Simulation summary

orthorhombic AlGaAsSb (space group Pmm2, no. 25), (100) facet, 14.6 Å thick by WC (remark: doubtful: it includes the strain energy of another functional's geometry) => surface energy 0.68 J/m²
tetragonal Y2Sb (space group I4/mmm, no. 139), (100) facet, 4.4 Å thick by r2SCAN => surface energy 0.98 J/m²
tetragonal AlCuPt2 (space group I4/mmm, no. 139), (100) facet, 8.0 Å thick by r2SCAN+SOC => surface energy 2.09 J/m²
rhombohedral Ga8Pd6Mg (space group R-3, no. 148), (10-11) facet, 11.8 Å thick by HSE06 (remark: doubtful: it includes the strain energy of another functional's geometry) => surface energy 1.27 J/m²
NiTa2O6 (space group P42/mnm), (001) surface, 9.0 Å film by HSEsol (remark: doubtful: it includes the strain energy of another functional's geometry) => surface energy 2.51 J/m²
monoclinic Sn5Se4 (space group P21/c, no. 14), (010) facet, 8.5 Å thick by LDA (remark: doubtful: it includes the strain energy of another functional's geometry) => surface energy 0.54 J/m²
triclinic Sn2CaS5 (space group P-1, no. 2), (010) facet, 12.8 Å thick by vdW-DF (remark: doubtful: it includes the strain energy of another functional's geometry) => surface energy 0.48 J/m²
tetragonal RhZr2Mg (space group P4mm, no. 99), (110) facet, 4.6 Å thick by PBEsol => surface energy 1.57 J/m²
monoclinic AuRuLa4 (space group C2/c, no. 15), (100) facet, 8.3 Å thick by PET-OMAD-S (machine-learned potential) => surface energy 0.74 J/m²
monoclinic Zn2Cd3S3Te2 (space group Cm, no. 8), (010) facet, 4.2 Å thick by PET-OMat-S (machine-learned potential) => surface energy 0.20 J/m²
rhombohedral ZnRhSr2 (space group R3m, no. 160), (11-20) facet, 8.6 Å thick by MACE-MPA-0 (machine-learned potential) => surface energy 0.56 J/m²
tetragonal Al4ScY3 (space group P4/mmm, no. 123), (110) facet, 12.4 Å thick by AM05 (remark: doubtful: it includes the strain energy of another functional's geometry) => surface energy 1.34 J/m²
orthorhombic Co5FeMn6 (space group Immm, no. 71), (001) facet, 5.9 Å thick by MEAM (force field) => surface energy 1.78 J/m²
In4PAs3 (space group Cm), (010) surface, 10.7 Å film by PBEsol => surface energy 0.57 J/m²
tetragonal Ir2BaB2 (space group I4/mmm, no. 139), (101) facet, 11.1 Å thick by PBEsol => surface energy 1.68 J/m²
orthorhombic Cd2MgSTe2 (space group Imm2, no. 44), (010) facet, 13.2 Å thick by r2SCAN => surface energy 0.27 J/m²